Simulation summary

Within r2SCAN meta-GGA, YCuPb (P6$_3$mc) is found to have a permittivity at 633 nm (ε1) of 9.4 and a permittivity at 633 nm (ε2) of 37.
The 119Sn Mössbauer spectrum of La$_4$InSn$_3$ (Pmm2) was studied in r2SCAN meta-GGA, where its mean isomer shift against CaSnO3 or SnO2 equals 1.94 mm/s.
Within r²SCAN+rVV10, Fr$_2$AgGaCl$_6$ (Fm$\bar{3}$m) is found to have a distance to the next valence band of 0.00 eV.
CsFeScTe$_3$ (P2$_1$/m) was studied in r²SCAN+rVV10, where its energy above hull equals 24 meV/atom, its cohesive energy equals 3.93 eV/atom, its density equals 4.96 g/cm³ and its formation energy with spin-orbit coupling equals -1.019 eV/atom.
Mg$_3$Pd$_{12}$Pt (P4/mmm) was studied in r2SCAN meta-GGA, where its mean Bader basin volume (Mg) equals 5.3 Å³, its mean Bader basin volume (Pd) equals 17.4 Å³ and its mean Bader basin volume (Pt) equals 17.0 Å³.
Ca$_4$Au$_3$Ge (I4/mmm) was studied in r2SCAN meta-GGA, where its nearest neighbours (Ca–Au) equals 3.11 Å and its nearest neighbours (Ca–Ge) equals 3.11 Å.
Ca$_5$Mg$_4$Rh$_4$ (I4/m) was studied in r2SCAN meta-GGA, where its field gradient Vzz (Mg) equals 1.65 ×10²¹ V/m², its field gradient's asymmetry (Mg) equals 0.35, its quadrupole coupling size (Mg) equals 7.95 MHz, its highest NQR line (Mg) equals 2.33 MHz, its field gradient Vzz (Rh) equals 1.40 ×10²¹ V/m² and its field gradient's asymmetry (Rh) equals 0.10.
Zr$_5$P$_2$S$_4$ (R$\bar{3}$m) was studied in r²SCAN+rVV10, where its elastic constant (C11) equals 161 GPa, its elastic constant (C12) equals 60.5 GPa, its elastic constant (C13) equals 38.9 GPa, its elastic constant (C33) equals 100 GPa, its elastic constant (C44) equals 28.9 GPa and its elastic constant (C14) equals 7.6 GPa.